{"formula": "cubic NiMn₂Se₄", "sg": "Fd3̄m, no. 227", "case": "-1.5% [001] uniaxial strain", "xc": "PBE", "remark": "doubtful", "ρ_calc [g/cm^3]": 5.958, "average nearest-neighbour interatomic distance [Å]": 2.368, "shortest bond length from Mn to its first coordination sphere [Å]": 2.502, "largest Mn–ligand distance in the first coordination shell [Å]": 2.519, "average Poisson strain [%]": 0.430}
{"formula": "rhombohedral potassium chromium disulfide (KCrS₂)", "sg": "R3̄m, no. 166", "xc": "PBE", "ρ_calc [g/cm^3]": 3.123, "average nearest-neighbour interatomic distance [Å]": 2.623, "cell length a [Å]": 3.668, "c [Å]": 21.25, "average Cr-site bond length (6 nearest neighbors) [Å]": 2.455, "experiment": "a = 3.62, c = 21.16 Å (F5_1)"}
{"formula": "α-trimagnesium diantimonide", "xc": "PBEsol", "ρ_calc [g/cm^3]": 4.102, "average nearest-neighbour interatomic distance [Å]": 2.869, "cell length a [Å]": 4.544, "c [Å]": 7.163, "average Sb-site bond length (7 nearest neighbors) [Å]": 2.944, "experiment": "density 3.99 g/cm³ (hexagonal, 298 K), a = 4.57, c = 7.22 Å"}
{"formula": "SrZrO3", "sg": "P4mm", "xc": "PBEsol", "ρ_calc [g/cm^3]": 5.305, "average nearest-neighbour interatomic distance [Å]": 2.164, "cell length a [Å]": 4.117, "c [Å]": 4.188, "average Sr-site bond length (4 nearest neighbors) [Å]": 2.665, "experiment": "SrZrO3 (Pnma): density 5.48 g/cm³"}
{"formula": "trigonal In₃P₂As", "sg": "P3m1, no. 156", "case": "P3m1 atomic arrangement with 17% mixed pairs", "xc": "LDA", "ρ_calc [g/cm^3]": 5.188, "average nearest-neighbour interatomic distance [Å]": 2.547, "cell length a [Å]": 4.162, "c [Å]": 20.54}
{"formula": "orthorhombic VHfTa₂C₂", "sg": "Amm2, no. 38", "case": "at 6 GPa", "xc": "r2SCAN", "ρ_calc [g/cm^3]": 12.90, "average nearest-neighbour interatomic distance [Å]": 2.114, "average C-site bond length (12 nearest neighbors) [Å]": 2.639}
{"formula": "Cd4S3Se", "sg": "R-3m", "xc": "PBEsol", "ρ_calc [g/cm^3]": 6.349, "average nearest-neighbour interatomic distance [Å]": 2.723, "cell length a [Å]": 3.863, "c [Å]": 37.94, "average Cd-site bond length (6 nearest neighbors) [Å]": 2.734}
{"formula": "monoclinic NiZn₂O₃", "sg": "Cm, no. 8", "xc": "PBEsol", "remark": "not the ground state", "ρ_calc [g/cm^3]": 5.686, "average nearest-neighbour interatomic distance [Å]": 1.942, "cell length a [Å]": 5.420, "unit cell dimension b [Å]": 9.780, "c [Å]": 3.296, "interaxial angle β in the conventional cell [deg]": 127.5}
{"formula": "orthorhombic ordered Ge₀.₅Sn₀.₅O₂", "sg": "Cmmm, no. 65", "xc": "PBEsol", "ρ_calc [g/cm^3]": 6.546, "average nearest-neighbour interatomic distance [Å]": 1.929, "cell length a [Å]": 6.451, "unit cell dimension b [Å]": 6.562, "c [Å]": 3.060, "average Sn-site bond length (6 nearest neighbors) [Å]": 2.050}
{"formula": "orthorhombic PbSnTe₂", "sg": "Pmm2, no. 25", "xc": "PBE", "ρ_calc [g/cm^3]": 6.993, "average nearest-neighbour interatomic distance [Å]": 3.148, "cell length a [Å]": 4.583, "unit cell dimension b [Å]": 6.497, "c [Å]": 4.635, "average Te-site bond length (6 nearest neighbors) [Å]": 3.258}
{"formula": "orthorhombic WSbO₅", "sg": "Pnma, no. 62", "xc": "PBEsol", "ρ_calc [g/cm^3]": 5.476, "average nearest-neighbour interatomic distance [Å]": 1.910, "cell length a [Å]": 11.05, "unit cell dimension b [Å]": 5.612, "c [Å]": 7.538, "average Sb-site bond length (4 nearest neighbors) [Å]": 1.956}
{"formula": "trigonal MgGe₃Zn₂O₆", "sg": "P3m1, no. 156", "xc": "rVV10", "ρ_calc [g/cm^3]": 4.388, "average nearest-neighbour interatomic distance [Å]": 2.033, "cell length a [Å]": 3.312, "c [Å]": 18.68, "average Ge-site bond length (3 nearest neighbors) [Å]": 2.125}